Calculated properties

aluminium nitride (AlN) (Fm-3m) by LAK (remark: doubtful: it includes the strain energy of another functional's geometry) → energy relative to the wurtzite structure 217.7 meV/atom
GaN (P42/mnm) by r2SCAN+D3(BJ) (remark: doubtful: it includes the strain energy of another functional's geometry) → energy relative to the wurtzite structure 66.13 meV/atom
rock-salt zinc(II) selenide by PET-OMAD-S (machine-learned potential) → energy relative to the wurtzite structure 254.3 meV/atom
zinc-blende beryllium sulphide (F-43m) by rev-vdW-DF2 → energy relative to the wurtzite structure -7.77 meV/atom